Computed values

We ran r²SCAN on LaPd2Au (space group P4/mmm, #123) and found that its EFG tensor eigenvalue V_zz for La is 5.27 ×10²¹ V/m², its EFG asymmetry (La) is 0.00, its La NQCC (absolute value) is 26.2 MHz, its highest zero-field quadrupole resonance frequency of the La nuclei is 5.62 MHz, its EFG tensor eigenvalue V_zz for Pd is -10.4 ×10²¹ V/m² and its EFG asymmetry (Pd) is 0.32.
When La2Pd4InSb3 (space group P-4m2, #115) is calculated with r²SCAN, the absorptive part of the interband relative permittivity at 0.5 eV is 59, the absorptive part of the interband relative permittivity at 0.75 eV is 35, the absorptive part of the interband relative permittivity at 1 eV is 20, the absorptive part of the interband relative permittivity at 1.25 eV is 13, the absorptive part of the interband relative permittivity at 1.5 eV is 15 and the absorptive part of the interband relative permittivity at 2 eV is 15.
When BaCoRuGe2 (space group I-4m2, #119) is calculated with r²SCAN, the number of 4s electrons per germanium atom in filled states is 1.5, the band center ε_4s − E_F of occupied Ge states is -8.76 eV, the number of 4p electrons per germanium atom in filled states is 3.1 and the band center ε_4p − E_F of occupied Ge states is -2.86 eV.
When K2CdCr2O8·2H2O (space group P-1, #2) is calculated with r²SCAN, the EFG tensor eigenvalue V_zz for K is 1.06 ×10²¹ V/m², the EFG asymmetry (K) is 0.48, the K NQCC (absolute value) is 1.55 MHz, the highest zero-field quadrupole resonance frequency of the K nuclei is 0.805 MHz, the EFG tensor eigenvalue V_zz for Cd is -3.64 ×10²¹ V/m² and the EFG asymmetry (Cd) is 0.92.
We ran r2SCAN+rVV10 on Na5TlSe4 (space group P21/m, #11) and found that its convex hull distance ΔE_hull is 0.0 meV atom⁻¹, its cohesive energy (E_coh) is 2.93 eV atom⁻¹, its theoretical density is 4.06 g/cc and its SOC-corrected formation energy is -1.051 eV atom⁻¹.
We ran r2SCAN+rVV10 on C2H7CeO8S (space group P-1) and found that its saturation magnetization is 0.064 T.
We ran r²SCAN on Rb3LiTl2F9 (space group P-3m1, #164) and found that its lightness (L*) is 27, its CIELAB red-green coordinate a* is 12, its colour coordinate b* is 17 and its chroma in the CIE L*a*b* colour space is 21.
When AgBiMgTe3 (space group P21/m, #11) is calculated with HSE, the calculated E_g^dir is 0.24 eV and the bandgap calculated with spin–orbit coupling (SOC) is 0.00 eV.
We ran r²SCAN on Nb2Cr (space group I4/mmm) and found that its atomic volume is 16 Å3/atom.
We ran r2SCAN+rVV10 shifted to the HSE06 gap on Tl2Au2UTe4 (space group C2/m, #12) and found that its refractive index at 32° from [001] at a wavelength of 589 nm is 3.74, its b-axis refractive index at 589 nm is 4.12 and its principal refractive index at 589 nm (53° from a) is 4.43.
We ran r²SCAN on ScZr3 (space group P63/mmc) and found that its lightness (L*) is 83, its CIELAB red-green coordinate a* is -2, its colour coordinate b* is 2 and its chroma in the CIE L*a*b* colour space is 3.
When CoNiRh (space group Imm2) is calculated with r²SCAN, the atomic volume is 12 Å3/atom.
We ran r²SCAN on GdFe4B (space group P6/mmm, #191) and found that its ρλ figure of merit along the worst transport axis is 27.2 ×10⁻¹⁶ Ω m² and its transport spin polarization P_t is 50 %.
We ran r²SCAN on Cu3Al14S24 (space group Cm, #8) and found that its density of states at the Fermi level is 0.21 per eV per atom.
We ran r2SCAN shifted to the HSE06 gap on CdScNpO6 (space group P-31c, #163) and found that its n_o(589 nm) is 2.34 and its RI at 589 nm (along c) is 2.13.
We ran r2SCAN+rVV10 shifted to the HSE06 gap on SrY2Te4 (space group Cmcm) and found that its calculated optical absorption onset relative to E_g is 0.72 eV, its threshold energy for direct absorption of 10 per micrometer is 2.58 eV, its α_direct at λ = 589 nm is 2.7 per μm and its ideal PCE at 0.5 μm absorber thickness (direct transitions only) is 14.0 %.